Calculated properties

Formula; Symmetry; Method; ΔE_hull [meV/atom]; E_coh [eV per atom]; Crystal density [g/cm³]; Formation energy per atom including spin-orbit coupling [eV per atom]
Ca2N4SnZr; P2/m; DFT-r2SCAN; 51; 5.17; 5.43; -1.132